Simulation summary

DFT (PBEsol) run on AgPt7 (space group R-3m, no. 166) finished: volume per atom = 15.2 Å³ per atom
HSE06 hybrid DFT run on CaSr4Zn (space group P4/mmm, no. 123), biaxially strained by -1.2% in the (001) plane finished: volume per atom = 45.0 Å³ per atom